crystal  symmetry  system  functional  remark  result
MoNbN$_{2}$  Imm2, orthorhombic  S$_\text{N}$ center (next to 4 Mo and 2 Nb), S doping level: 25%  PBEsol  -  density of electronic states g(E) within roughly 0.4 eV on either side of the Fermi level 0.315 states/eV per atom
Pb$_{6}$S$_{5}$Se  C2/m, monoclinic  (100) surface, 6.4 Å thick film  LAK  doubtful: it includes the strain energy of another functional's geometry  surface energy per unit area 0.55 J m⁻²
TiZrO$_{4}$  I4$_{1}$md, tetragonal  -  PBE  -  mean atomic volume 11.9 A^3/atom
HfC  -  (110)-cut slab, film thickness ~10 Å  RPBE  -  calculated band gap 0.00 eV